First-principles data

## the aqueous cleavage of the Si-O bond of Si(OSiH3)2(OH)-OSiH3 (a cluster model of SiO2) by water (helped by H2SO4), 3 further explicit waters, etchant at 1 mol/L, its parts already together, associative path
ωB97M-V/C-PCM//B3LYP-D4 results
remark: this method missed its lab check
Gibbs free energy barrier at 25 °C (largest rise from the reactants or any preceding minimum): 71.9 kJ mol⁻¹
log10(k$_{Eyring}$/s⁻¹) per bond at 25 °C with 1 mol/L pre-associated etchant: 0.2

## the aqueous oxidation of the Si-Si bond of Si(OSiH3)(SiH3)(OH)-SiH3 (a cluster model of silicon with oxygen) by peracetic acid, 3 further explicit waters, etchant at 1 mol/L, multistep oxidation
PBE0-D3(BJ)/SMD//B3LYP-D4 results
remark: this method missed its lab check
Gibbs free energy barrier at 25 °C (largest rise from the reactants or any preceding minimum): 72.5 kJ mol⁻¹
log10 of the reaction rate per bond in 1/s from the Eyring equation at 25 °C with 1 M etchant: 0.1

## the aqueous cleavage of the Si-O bond of Si(CH3)(OH)2-OSiH3 (a cluster model of a low-k organosilicate) by HF with H3O⁺, 3 further explicit waters, etchant at 1 mol/L, its parts already together, associative path
LC-ωPBE-D3(BJ)/SMD//B3LYP-D4 results
remark: this method missed its lab check
Gibbs free energy barrier at 25 °C (largest rise from the reactants or any preceding minimum): 65.9 kJ mol⁻¹
log10(k$_{Eyring}$/s⁻¹) per bond at 25 °C with 1 mol/L pre-associated etchant: 1.2

## acid hydrolysis of the Ga–P bond in the GaP cluster model Ga(OH)$_2$(H$_2$O)-PH$_2$ by aqueous H$_3$O⁺, 3 further explicit waters, etchant at 1 mol/L, hydrolysis
PBE0-D3(BJ)/SMD//B3LYP-D4 results
remark: this method missed its lab check; the metal has fewer neighbors than in many solids, so may react far more easily than its film; the metal may hold too few waters; ωB97M-V's barriers on metals are below measured ones
Gibbs free energy barrier at 25 °C (largest rise from the reactants or any preceding minimum): 54.7 kJ mol⁻¹
log10 of the reaction rate per bond in 1/s from the Eyring equation at 25 °C with 1 M etchant: 3.2

## reaction in which HOCl oxidizes the Si-Si bond of the silicon model cluster Si(SiH$_3$)$_2$(OH)-SiH$_3$ in water, 3 further explicit waters, etchant at 1 mol/L, an alternative to the lowest path found, multistep oxidation
r²SCAN-D4/SMD//B3LYP-D4 results
remark: this method missed its lab check
Gibbs free energy barrier at 25 °C (largest rise from the reactants or any preceding minimum): 68.9 kJ mol⁻¹

## aqueous cleavage of the Si-O bond of Si(OH)2-O in the ring Si(OH)2O(Si(OH)2O) (a cluster model of strained SiO2) by HF2⁻, 3 further explicit waters, etchant at 1 mol/L, associative path
LC-ωPBE-D3(BJ)/SMD//B3LYP-D4 results
remark: this method missed its lab check
Gibbs free energy barrier at 25 °C (largest rise from the reactants or any preceding minimum): 23.1 kJ mol⁻¹
log10 of the reaction rate per bond in 1/s from the Eyring equation at 25 °C with 1 M etchant: 8.8

## the aqueous cleavage of the Ge-H bond of GeH(GeH3)(OH)-H (a cluster model of germanium) by HF2⁻, 3 further explicit waters, etchant at 1 mol/L, direct path with no adduct
PBE0-D3(BJ)/SMD//B3LYP-D4 results
remark: this method missed its lab check; ωB97M-V's barriers for Ge and SiGe are far above those from measured etch rates
Gibbs free energy barrier at 25 °C (largest rise from the reactants or any preceding minimum): 115.6 kJ mol⁻¹
log10 of the reaction rate per bond in 1/s from the Eyring equation at 25 °C with 1 M etchant: -7.5

## Si–Si bond breaking by HCl attack on Si(OH)$_3$-SiH$_3$ in water (cluster model for Si), 3 further explicit waters, etchant at 1 mol/L, its parts already together, an alternative to the lowest path found, associative path
ωB97M-V/C-PCM//B3LYP-D4 results
remark: this method missed its lab check
Gibbs free energy barrier at 25 °C (largest rise from the reactants or any preceding minimum): 129.5 kJ mol⁻¹